DFT results

Crystal, Case, Theory, Remark, "Log10 of the rate constant of crossing the barrier in s⁻¹ (from the adsorbed state, 800 °C)", "Log10 of the rate constant of crossing the barrier in s⁻¹ (from the adsorbed state, 1000 °C)"
"clean Si(001)-(2×1) surface, εxx = εyy = +1.5%", "reaction Ge2H6(g) → GeH3* + GeH3* (dissociative adsorption; the two halves go to facing atoms of two dimer rows) at whichever two nearby dimer atoms give the lowest path (bare Si and bare Si), 2.44 nm² cell", transition-state theory on r2SCAN+rVV10, this method missed its lab check on barriers; a barrierless path may exist; a spin crossing wasn't calculated; the path was followed in a higher electronic state, 10.5, 10.8
otherwise H-covered Si(001) with a (2×1) reconstruction, "reaction SiHCl3(g) → SiHCl2* + Cl* (dissociative adsorption) at the two atoms of one dimer (bare Ge and bare Ge), 2.36 nm² cell", transition-state theory on rev-vdW-DF2//r2SCAN+rVV10, r2SCAN+rVV10 missed its lab check on barriers, 9.8, 10.1